{"formula": "gas-phase reaction MoO2Br2 + cyclo[CH2SiH2CH2SiH2] → MoO2(CH2SiH2CH2SiH2Br)Br", "case": "second reactant: a molecular model of a carbosilane ring of two Si; surface modeled: a low-k organosilicate", "xc": "transition-state theory with Eckart tunneling on r2SCAN-D4//ωB97X-D3(BJ)", "remark": "not checked against measurements", "log10 of the rate constant in cm³ molecule⁻¹ s⁻¹ (100 °C, high-pressure limit)": -34.2, "log10 of the rate constant in cm³ molecule⁻¹ s⁻¹ (200 °C, high-pressure limit)": -30.2, "log10 of the rate constant in cm³ molecule⁻¹ s⁻¹ (300 °C, high-pressure limit)": -27.6, "log10 of the rate constant in cm³ molecule⁻¹ s⁻¹ (400 °C, high-pressure limit)": -25.7}
{"formula": "gas-phase ligand exchange Ir(MeCp)(cod) + Al(CH3)3 → Ir(CH3)(cod) + Al(MeCp)(CH3)2", "case": "cod: 1,5-cyclooctadiene", "xc": "transition-state theory with Eckart tunneling on PW6B95-D3(BJ)//ωB97X-D3(BJ)", "remark": "not checked against measurements; in ωB97M-V at 300 °C it's limited by the products' separation, so only an upper bound; part of the path wasn't followed, so the barrier may be higher", "log10 of the rate constant in cm³ molecule⁻¹ s⁻¹ (100 °C, high-pressure limit)": -31.8, "log10 of the rate constant in cm³ molecule⁻¹ s⁻¹ (200 °C, high-pressure limit)": -26.8, "log10 of the rate constant in cm³ molecule⁻¹ s⁻¹ (300 °C, high-pressure limit)": -23.5, "log10 of the rate constant in cm³ molecule⁻¹ s⁻¹ (400 °C, high-pressure limit)": -21.2}
{"formula": "gas-phase addition reaction of MoOCl4 with N2H4 giving Mo(NH2NH)(OH)Cl4", "xc": "transition-state theory with Eckart tunneling on ωB97M-V//ωB97X-D3(BJ)", "remark": "not checked against measurements; may be far slower at low pressure", "log10 of the rate constant in cm³ molecule⁻¹ s⁻¹ (100 °C, high-pressure limit)": -20.9, "log10 of the rate constant in cm³ molecule⁻¹ s⁻¹ (200 °C, high-pressure limit)": -19.9, "log10 of the rate constant in cm³ molecule⁻¹ s⁻¹ (300 °C, high-pressure limit)": -19.1, "log10 of the rate constant in cm³ molecule⁻¹ s⁻¹ (400 °C, high-pressure limit)": -18.5}
{"formula": "Co(CO)3 + NH3 → CoH(NH2)(CO)3 (gas phase, oxidative addition)", "xc": "transition-state theory with Eckart tunneling on r2SCAN-D4//ωB97X-D3(BJ)", "remark": "the same calculation in ωB97M-V missed its lab check on rates; may be far slower at low pressure", "log10 of the rate constant in cm³ molecule⁻¹ s⁻¹ (100 °C, high-pressure limit)": -21.2, "log10 of the rate constant in cm³ molecule⁻¹ s⁻¹ (200 °C, high-pressure limit)": -19.4, "log10 of the rate constant in cm³ molecule⁻¹ s⁻¹ (300 °C, high-pressure limit)": -18.2, "log10 of the rate constant in cm³ molecule⁻¹ s⁻¹ (400 °C, high-pressure limit)": -17.3}
{"formula": "gas-phase reaction Ru(cyclo[CHCHCHCHN])(EtCp) + Si(OH)4 → Ru(cyclo[CHCHCHCHN])(OSi(OH)3) + EtCpH", "case": "second reactant: a molecular model of a silanol, in a model with no Si-H; surface modeled: silica; EtCpH: 1-ethylcyclopentadiene", "xc": "transition-state theory with Eckart tunneling on r2SCAN-D4//ωB97X-D3(BJ)", "remark": "not checked against measurements", "log10 of the rate constant in cm³ molecule⁻¹ s⁻¹ (100 °C, high-pressure limit)": -39.7, "log10 of the rate constant in cm³ molecule⁻¹ s⁻¹ (200 °C, high-pressure limit)": -33.2, "log10 of the rate constant in cm³ molecule⁻¹ s⁻¹ (300 °C, high-pressure limit)": -29.2, "log10 of the rate constant in cm³ molecule⁻¹ s⁻¹ (400 °C, high-pressure limit)": -26.9}
{"formula": "the gas-phase reaction MoO2Br2 + Si(OOH)(OSiH3)3 → MoO2(OOSi(OSiH3)3)Br + HBr", "case": "second reactant: a molecular model of a hydroperoxide; surface modeled: silica", "xc": "transition-state theory with Eckart tunneling on r2SCAN-D4//ωB97X-D3(BJ)", "remark": "not checked against measurements; another of the model's groups binds in the highest saddle, which may lie too low", "log10 of the rate constant in cm³ molecule⁻¹ s⁻¹ (100 °C, high-pressure limit)": -19.3, "log10 of the rate constant in cm³ molecule⁻¹ s⁻¹ (200 °C, high-pressure limit)": -18.8, "log10 of the rate constant in cm³ molecule⁻¹ s⁻¹ (300 °C, high-pressure limit)": -18.4, "log10 of the rate constant in cm³ molecule⁻¹ s⁻¹ (400 °C, high-pressure limit)": -18.2}
{"formula": "gas-phase reaction Hf(N(CH3)2)3Cp + HOSiH2OSiH2OH → Hf(OSiH2OSiH2OH)(N(CH3)2)2Cp + HN(CH3)2", "case": "second reactant: a molecular model of a pair of neighbouring silanols; surface modeled: silica", "xc": "transition-state theory with Eckart tunneling on PBE0-D3(BJ)//ωB97X-D3(BJ)", "remark": "not checked against measurements; a proton relay through the neighboring OH wasn't searched, and can be far lower; overstated, as the saddle lies below the reactants", "log10 of the rate constant in cm³ molecule⁻¹ s⁻¹ (100 °C, high-pressure limit)": -11.5, "log10 of the rate constant in cm³ molecule⁻¹ s⁻¹ (200 °C, high-pressure limit)": -13.0, "log10 of the rate constant in cm³ molecule⁻¹ s⁻¹ (300 °C, high-pressure limit)": -13.9, "log10 of the rate constant in cm³ molecule⁻¹ s⁻¹ (400 °C, high-pressure limit)": -14.5}
{"formula": "gas-phase reaction CoCp(CO) + Si(NH2)4 → CoH(NHSi(NH2)3)Cp(CO)", "case": "second reactant: a molecular model of an amino group; surface modeled: silicon nitride", "xc": "transition-state theory with Eckart tunneling on ωB97M-V//ωB97X-D3(BJ)", "remark": "not checked against measurements; needs a change of spin, so may be far slower", "log10 of the rate constant in cm³ molecule⁻¹ s⁻¹ (100 °C, singlet path, high-pressure limit)": -29.3, "log10 of the rate constant in cm³ molecule⁻¹ s⁻¹ (200 °C, singlet path, high-pressure limit)": -26.5, "log10 of the rate constant in cm³ molecule⁻¹ s⁻¹ (300 °C, singlet path, high-pressure limit)": -24.6, "log10 of the rate constant in cm³ molecule⁻¹ s⁻¹ (400 °C, singlet path, high-pressure limit)": -23.3}